DFT-r2SCAN gives Pa2ScB6C3 (P6/mmm) a density of states at the Fermi energy of 0.48 per eV per atom.
DFT-r2SCAN predicts that La$_{5}$NiZn$_{2}$ (#55) has a density of states at the Fermi energy of 0.78 per eV per atom.
DFT-r2SCAN predicts that Ca$_{6}$Au$_{5}$P (#65) has a density of states at the Fermi energy of 0.44 per eV per atom.
DFT-r2SCAN predicts that VCr$_{3}$ (#63) has a density of states at the Fermi energy of 0.57 per eV per atom.